TaNi7Pt4 (space group P-1) by r2SCAN meta-GGA → plasma frequency 3.81 eV, rms Fermi velocity 2.92 ×10⁵ m/s, resistivity times mean free path 11.9 ×10⁻¹⁶ Ω m², lowest plasma frequency 3.35 eV, highest plasma frequency 4.16 eV, resistivity times mean free path along best axis 10.2 ×10⁻¹⁶ Ω m²